Ba3Mn4Rh2As6 [#139] | r²SCAN | density: 6.27 g/cm³ | energy above competing phases: 7 meV/atom | cohesive energy: 4.11 eV/atom | states at Fermi level: 0.44 per eV per atom